Calculated properties

We ran r2SCAN + spin-orbit coupling on orthorhombic HfCuKS3 in Cmcm (remark: The undoped crystal's own electrons and holes change the coefficient by 10 μV/K or more up to 10¹⁸ per cm³ at 900 K, and the second set's often at heavier doping and lower temperature too. Those values hang on the gap, and on giving electrons and holes the same relaxation time. r2SCAN usually makes a gap too narrow. HSE06 gives these bands a gap of 1.64 eV) and found that its Seebeck coefficient Sa of the undoped material at 600 K is -164 uV/K, its Seebeck coefficient Sa of the undoped material at 900 K is -156 uV/K, its Seebeck coefficient Sb of the undoped material at 600 K is -268 uV/K, its Seebeck coefficient Sb of the undoped material at 900 K is -150 uV/K, its Sc (undoped, 600 K) is 740 uV/K and its Sc (undoped, 900 K) is 569 uV/K. We ran r²SCAN on hexagonal AlNiNd3S7 in P63 (T/K = 300) and found that its median mean free path of heat-carrying phonons is 37 nm, its median vg of heat-carrying phonons is 2.3 km s⁻¹ and its median lifetime of heat-carrying phonons is 14 ps.